Simulation summary

Y₂BiSb [No. 123]; PBEsol (remark: doubtful: it includes the strain energy of another functional's geometry); energy of mixing ΔE_mix (reference states: YBi and YSb, both in space group Fm3̄m): 4.676 meV/atom